Computed values

Task: estimate the PBEsol result for Sc2CrAuC (#65) (spins up-up-down).
Answer: lattice constant a 6.357 Å, lattice constant b 6.324 Å, lattice constant c 3.809 Å, density 7.611 g/cm³ and mean distance to the nearest neighbour 2.246 Å

Q: What does LDA give for CClN (Pmmn, orthorhombic)?
A: The lowest optical phonon at the zone centre (negative if imaginary) is 83.90 cm⁻¹.